As2 Cd1 (I4122, No. 98), temperature: 300, doping: 18; a constant relaxation time in r²SCAN with spin-orbit coupling; S (CRTA, n_e = 10¹⁸ cm⁻³, T = 300 K): -353 μV/K; constant-τ Seebeck coefficient α (p-type, carrier concentration 10¹⁸/cm³, 300 K): 496 μV/K